First-principles data

clean Ta(110), surface Ta atom (bonded to 10 Ta, and to Ru of the adsorbate; 0.1 Å above the adsorbate-free surface's top heavy atom; one of 2 alike) beside the adsorbed product of the step RuCp2 → Ru(C5H5)* + C5H5*, adsorbate coverage of 0.81 per nm²; PBEsol ΔSCF on r2SCAN+rVV10 geometries (remark: its lab check passed, but had no case like this; the product may have lower forms); core-level Ta 4f7/2 binding energy (from the Fermi level, calibrated to one measured line): 22.15 eV; core-level Ta 4f7/2 binding-energy shift (relative to the substrate's own line): 0.58 eV